DFT results

Within r2SCAN, Zn₃CuRh₂ (Cmmm, orthorhombic) is found to have a minimum optical phonon frequency ω_min at the Γ point (imaginary modes negative) of 80.71 1/cm.

Within HISS, AlLaSeS (Pm, monoclinic) (+0.8% biaxial strain in the (001) plane) is found to have a minimum optical phonon frequency ω_min at the Γ point (imaginary modes negative) of 124.3 1/cm.

Within PBEsol, Cd2SiO4 (Fddd) is found to have a minimum optical phonon frequency ω_min at the Γ point (imaginary modes negative) of 69.78 1/cm, a κl,avg (300 K) of 3.240 W/(m K) and a κl,avg (300 K, no isotope scattering) of 3.258 W/(m K).

Within PBEsol, Li₄OI₂ (I4/mmm, tetragonal) is found to have a minimum optical phonon frequency ω_min at the Γ point (imaginary modes negative) of 64.16 1/cm, an average electronic part of the relative permittivity of 4.242, a polarization-averaged long-wavelength refractive index of 2.060 and a birefringence Δn (ne − no) of -0.012.